A Mo atom (in ClMoO2; bonded to 2 O and Cl, and to Si of the surface) of the adsorbed product of the step Si-H* + MoO2Cl2 → Si-MoO2Cl* + HCl on Si(110), with one H on each top Si atom (coverage 0.80 per nm²) was studied in r2SCAN on r2SCAN+rVV10 geometries (remark: the product may have lower forms), where its ground-state Bader charge of Mo equals 2.03 e.
A surface Mo atom (bonded to 2 O and 10 Mo, and to N of the adsorbate; 1.0 Å below the adsorbate-free surface's top heavy atom) beside intact adsorbed pyridine on Mo(110)-(2×1) with 0.5 ML of O in threefold hollow sites (surface coverage 0.89 nm⁻²) was studied in r2SCAN on r2SCAN+rVV10 geometries, where its ground-state Bader charge of Mo equals 0.79 e and its atoms-in-molecules (AIM) charge on Mo with the core vacancy present and its charge counted equals 0.33 e.
an Mo atom inserted into amorphous SiO2 (charge +2 e, most stable site in each amorphous cell, cell-averaged) was studied in r2SCAN meta-GGA (remark: a learned potential made the glass), where its Mo Bader charge equals 1.49 e and its M_tot equals 4 μB.
Within r2SCAN meta-GGA, a Cl–O defect pair (Cl_S–O_S) in molybdenite (moly disulfide) in P6_3/mmc (2H, expt. lattice, +1 charge state) is found to have an average Bader charge of 3 Mo atoms 1.8 Å from the defect center of 1.40 e, an average Bader charge of 6 S atoms 3.4 Å from the defect center of -0.62 e and an average Bader charge of 6 S atoms 3.7 Å from the defect center of -0.60 e.